Calculated properties

[PBEsol] orthorhombic BeCdSSe (Pmm2): static permittivity = 9.7
[PBEsol] tetragonal Ba2OPo (P4/nmm): static permittivity = 17.8